## Pd-Au-Sn compound Pd4AuSn (No. 12), under uniaxial strain of +0.75% in the [001] direction
DFT-r2SCAN results
maximum first-shell Au–neighbour separation r_max: 2.928 Å
avg. transverse strain εT: -0.283 %

## PtAu2 (C2/m), +2.4% uniaxial strain along [100]
DFT-r2SCAN results
maximum first-shell Au–neighbour separation r_max: 2.938 Å
avg. transverse strain εT: -1.038 %

## AuGeAs2 (No. 12), +2% isotropic strain within the (100) plane
DFT-r2SCAN results
maximum first-shell Au–neighbour separation r_max: 2.821 Å
out-of-plane strain ε⊥ for the (100) orientation: -0.528 %

## Ca-Cu-Au-Ga compound Ca4Cu3AuGa2 (No. 8), -1% isotropic strain within the (001) plane
DFT-r2SCAN results
maximum first-shell Au–neighbour separation r_max: 3.074 Å
out-of-plane strain ε⊥ for the (001) orientation: 0.529 %